DFT results

Crystal	Space group	Case	Theory	Result
intermetallic Ru₃Co₆Cu₅	P3m1, No. 156	-	DFT-PBE	calculated E_g 0.00 eV
Li3VO4	Pmn21	+1.5% biaxial strain in the (001) plane, other dimensions held	DFT-PBEsol	lowest optical-branch frequency at the BZ center (negative for an imaginary mode) 141.1 1/cm; mean electronic dielectric constant ε_∞ 3.208; n_∞ (orientational average) 1.791